Computed values

1. interstitial O2 molecule in a-InZnO with In:Zn = 1:1: DFT-HSE06 (remark: a learned potential made the glass; not checked against measurements, and a related check on crystals missed; the sites that gave a value needn't be typical) standard deviation over sites beside voids of the effective correlation energy U 0.40 eV
2. intact O2 molecule in the interstitial space of amorphous In–Ga–Zn oxide (In/Ga/Zn = 1/2/1): DFT-HSE06 (remark: a learned potential made the glass; not checked against measurements, and a related check on crystals missed) standard deviation over sites beside voids of the effective correlation energy U 0.35 eV
3. molecule of O2 occupying an interstice of a low-density amorphous InGaZnO4 network (mass density 5.24 g/cm³): DFT-HSE06 (remark: a learned potential made the glass; not checked against measurements, and a related check on crystals missed) standard deviation over sites beside voids of the effective correlation energy U 0.47 eV